Simulation summary

Crystal & Case & Method & Remark & Ea from the adsorbed reactant [eV] & Activation barrier for the back reaction starting from separately adsorbed products [eV] & Change in apparent activation energy relative to the clean surface, both measured from the gas phase [eV] \\
\hline
the reaction IrCl* → Ir* + Cl* on Ir(111) precovered with 7.8 CO per nm² & 1.03 nm² cell & RPBE//rev-vdW-DF2 & the layer rearranges into a higher form than its reference, and a lower one may exist & 1.87 & 0.74 & 1.54 \\